{"formula": "4H-SiC", "case": "pair made of a vanadium substitutional on silicon and a phosphorus substitutional on carbon, 4H, q = 0, point group C3v", "xc": "RPBE at r²SCAN's lattice", "average P–Si bond length over 3 bonds to the defect P [Å]": 2.160}